SrPt2Cd4 (space group P42/mnm); r2SCAN+rVV10; theoretical density 10.22 g/cm^3; formation energy ΔE$_{cp}$ relative to the most competing phases -35 meV atom⁻¹; cohesive energy 3.30 eV per atom; density of states at the Fermi level 0.30 per eV per atom
O4 Rb2 Se1 (space group Pnma); HSE06; calculated energy gap 5.97 eV